Computed values

| formula | space group | theory | incompressibility [GPa] |
|---|---|---|---|
| SrGe(BO3)2 | R-3 | r2SCAN | 131 |